{"compound": "IrTa", "space_group": "Pmma", "system": "(010) top surface, current in that plane and perpendicular to [001], single crystal with fully diffuse surfaces", "method": "PBEsol + a Boltzmann size-effect model", "remark": "not checked against measurements; its bulk resistivity comes from a calculation that missed its lab check; the lattice has imaginary phonons at 295 K in one or more functionals", "thin-film resistivity at 295 K (5 nm thick) [μΩ cm]": 53.1, "thin-film resistivity at 295 K (10 nm thick) [μΩ cm]": 49.0, "thin-film resistivity at 295 K (20 nm thick) [μΩ cm]": 47.0}
{"compound": "HfAu3", "space_group": "Pmmn", "system": "(111) top surface, current along [10-1], single crystal with fully diffuse surfaces, with the a axis shorter than b", "method": "r2SCAN + a Boltzmann size-effect model", "remark": "not checked against measurements; its bulk resistivity comes from a calculation that missed its lab check", "thin-film resistivity at 295 K (5 nm thick) [μΩ cm]": 48.7, "thin-film resistivity at 295 K (10 nm thick) [μΩ cm]": 38.4, "thin-film resistivity at 295 K (20 nm thick) [μΩ cm]": 33.1}